{"formula": "copper", "sg": "Fm-3m", "case": "(111) cleavage with Be replacing Cu atoms at the fracture plane, 4.52 Be per nm² or 1 per 4 primitive cells of the plane, neutral cell, cut between atomic planes 2.06 Å apart", "xc": "RPBE on rescaled r2SCAN geometries", "remark": "not checked against measurements", "change in the rigid work of separation per Be atom (from the pure crystal's) [eV]": 0.26, "peak traction (in rigid separation, estimated at r2SCAN's peak opening) [GPa]": 18.5, "relative change in the peak traction (from the pure crystal's, estimated at r2SCAN's peak opening) [%]": 6.5}